{"compound": "TiTaAl6", "space_group": "#123", "system": "vanadium-for-Ti substitution, under +1% of biaxial strain in the (001) plane, 1 in 4", "method": "DFT-PBE", "density of states N(E) averaged over approximately EF ± 0.4 eV [states/eV per atom]": 0.314}
{"compound": "AgO", "space_group": "P42/mmc", "system": "B substituting for O, under -0.8% of biaxial strain in the (001) plane, 5% B", "method": "PBE+D3(BJ)", "density of states N(E) averaged over approximately EF ± 0.4 eV [states/eV per atom]": 0.468}
{"compound": "LiCrRu2", "space_group": "Fm-3m", "method": "DFT-PBE", "density of states N(E) averaged over approximately EF ± 0.4 eV [states/eV per atom]": 0.805}
{"compound": "Ag3Sb", "space_group": "Pmm2", "system": "Zn substituting for Ag (site 2 of 3), under -0.5% of biaxial strain in the (001) plane, 16.7% Zn", "method": "LAK", "density of states N(E) averaged over approximately EF ± 0.4 eV [states/eV per atom]": 0.265}
{"compound": "CrTiN2", "space_group": "#166", "method": "DFT (LDA)", "density of states N(E) averaged over approximately EF ± 0.4 eV [states/eV per atom]": 0.564, "spin polarization ratio near the Fermi energy [%]": 15.04, "maximum local spin moment [μ_B]": 2.130}
{"compound": "B20 MnSi", "space_group": "#198", "system": "Zn-for-Si substitution, 25% Zn", "method": "DFT-PBEsol", "density of states N(E) averaged over approximately EF ± 0.4 eV [states/eV per atom]": 0.792, "spin polarization ratio near the Fermi energy [%]": -7.91, "total magnetic moment per cell [μ_B]": 5.156, "maximum local spin moment [μ_B]": 1.374}
{"compound": "Ni23B6", "space_group": "#225", "system": "neutral Ni vacancy (next to 4 Ni), 29-atom cell", "method": "DFT-PBE", "remark": "doubtful", "density of states N(E) averaged over approximately EF ± 0.4 eV [states/eV per atom]": 1.041, "spin polarization ratio near the Fermi energy [%]": -9.86, "total magnetic moment per cell [μ_B]": 1.258}
{"compound": "NbWS4", "system": "ultrathin sheet", "method": "PW91", "density of states N(E) averaged over approximately EF ± 0.4 eV [states/eV per atom]": 0.432}
{"compound": "La2CCl", "space_group": "#166", "method": "optB88-vdW", "density of states N(E) averaged over approximately EF ± 0.4 eV [states/eV per atom]": 0.334}
{"compound": "CoNi2Si6", "space_group": "#71", "system": "neutral Ni vacancy, 36-atom cell", "method": "DFT-r2SCAN", "density of states N(E) averaged over approximately EF ± 0.4 eV [states/eV per atom]": 0.178}
{"compound": "InGaSe2", "space_group": "#123", "system": "As-for-Se substitution (next to 2 Ga and 4 In), 1 in 16", "method": "DFT-PBEsol", "density of states N(E) averaged over approximately EF ± 0.4 eV [states/eV per atom]": 0.358}
{"compound": "A15 Nb3Ir", "method": "DFT-PBEsol", "density of states N(E) averaged over approximately EF ± 0.4 eV [states/eV per atom]": 0.759}
{"compound": "SnAu2Ag4In5", "space_group": "#8", "method": "DFT-r2SCAN", "density of states N(E) averaged over approximately EF ± 0.4 eV [states/eV per atom]": 0.303}
{"compound": "TaN", "space_group": "#187", "system": "Hf-for-Ta substitution, under -2.4% of biaxial strain in the (0001) plane, 25% Hf", "method": "PBE+rVV10L", "density of states N(E) averaged over approximately EF ± 0.4 eV [states/eV per atom]": 0.324}
{"compound": "Fe2CoPt", "space_group": "#25", "system": "Ni-for-Pt substitution (next to 3 Co, 8 Fe and 3 Pt), 1 in 6", "method": "DFT-PBE", "density of states N(E) averaged over approximately EF ± 0.4 eV [states/eV per atom]": 0.763, "spin polarization ratio near the Fermi energy [%]": -52.52, "total magnetic moment per cell [μ_B]": 46.62, "maximum local spin moment [μ_B]": 2.844}
{"compound": "Ga3AsSb2", "space_group": "#156", "system": "neutral As antisite on the Ga site (next to 3 As and 1 Sb), 24-atom cell", "method": "rVV10", "density of states N(E) averaged over approximately EF ± 0.4 eV [states/eV per atom]": 0.117}
{"compound": "Ba2HfRuO6", "space_group": "#123", "method": "DFT-PBEsol", "remark": "not the ground state", "density of states N(E) averaged over approximately EF ± 0.4 eV [states/eV per atom]": 0.361, "spin polarization ratio near the Fermi energy [%]": -2.12, "maximum local spin moment [μ_B]": 0.903}
{"compound": "Zr3ScN4", "space_group": "#221", "system": "C-for-N substitution (next to 2 Sc and 4 Zr), 1 in 16", "method": "DFT-PBE", "density of states N(E) averaged over approximately EF ± 0.4 eV [states/eV per atom]": 0.290}
{"compound": "In3GaAs2Sb2", "space_group": "#6", "system": "Te-for-As substitution (5-fold site), 1 in 8", "method": "PBEsol+D3(BJ)", "density of states N(E) averaged over approximately EF ± 0.4 eV [states/eV per atom]": 0.391}
{"compound": "Co4Cu3Ag", "space_group": "#187", "method": "optB86b-vdW", "density of states N(E) averaged over approximately EF ± 0.4 eV [states/eV per atom]": 1.039, "spin polarization ratio near the Fermi energy [%]": -64.98, "maximum local spin moment [μ_B]": 1.541}
{"compound": "Ga2NP", "space_group": "#156", "system": "under -4.5% of biaxial strain in the (0001) plane", "method": "DFT (LDA)", "density of states N(E) averaged over approximately EF ± 0.4 eV [states/eV per atom]": 0.112}
{"compound": "Pt2S2SeTe", "space_group": "#6", "system": "Br-for-Te substitution, 1 in 4", "method": "PBE+D3(BJ)", "density of states N(E) averaged over approximately EF ± 0.4 eV [states/eV per atom]": 0.303}
{"compound": "NaTiNBr", "space_group": "R3m", "method": "LAK", "density of states N(E) averaged over approximately EF ± 0.4 eV [states/eV per atom]": 0.217, "spin polarization ratio near the Fermi energy [%]": 67.26, "maximum local spin moment [μ_B]": 0.828}
{"compound": "rock-salt HfC", "space_group": "Fm-3m", "method": "DFT-PBE", "remark": "doubtful", "density of states N(E) averaged over approximately EF ± 0.4 eV [states/eV per atom]": 0.137}
{"compound": "Ti2SeS", "space_group": "#25", "system": "under +1.2% of biaxial strain in the (010) plane ({11-20} on the underlying hexagonal axes)", "method": "GFN1-xTB (tight binding)", "remark": "doubtful: it relaxed to a cell whose proportions differ from the given one's by over 8%", "density of states N(E) averaged over approximately EF ± 0.4 eV [states/eV per atom]": 2.801}
{"compound": "Hf2Ti2NbN5", "space_group": "#160", "system": "Zr-for-Hf substitution (site 1 of 2), 16.7% Zr", "method": "DFT-PBEsol", "density of states N(E) averaged over approximately EF ± 0.4 eV [states/eV per atom]": 0.370}
{"compound": "HfCo2", "space_group": "#227", "system": "Fe-for-Co substitution, 1 in 16", "method": "RPBE", "density of states N(E) averaged over approximately EF ± 0.4 eV [states/eV per atom]": 1.204}
{"compound": "HfMoN2", "space_group": "P-6m2", "system": "C substituting for N, 25% C", "method": "DFT (LDA)", "density of states N(E) averaged over approximately EF ± 0.4 eV [states/eV per atom]": 0.494}
{"compound": "Ga2Al2PSb3", "space_group": "#160", "system": "neutral P vacancy, 32-atom cell", "method": "DFT (LDA)", "density of states N(E) averaged over approximately EF ± 0.4 eV [states/eV per atom]": 0.152}
{"compound": "MgSc7", "space_group": "#187", "system": "neutral Sc vacancy (site 3 of 3), 24-atom cell", "method": "DFT-r2SCAN", "density of states N(E) averaged over approximately EF ± 0.4 eV [states/eV per atom]": 1.626}
{"compound": "MnInAl", "space_group": "Fmmm", "method": "DFT (LDA)", "density of states N(E) averaged over approximately EF ± 0.4 eV [states/eV per atom]": 0.667, "spin polarization ratio near the Fermi energy [%]": -11.73, "maximum local spin moment [μ_B]": 1.416}
{"compound": "C40 VSi2", "space_group": "#181", "system": "Ti-for-vanadium substitution, 11.1% Ti", "method": "DFT-r2SCAN", "density of states N(E) averaged over approximately EF ± 0.4 eV [states/eV per atom]": 0.410}